SnGe14C in P3m1, neutral C vacancy, 64-atom cell by PBEsol => DOS near EF (about ±0.4 eV) 0.129 states/eV per atom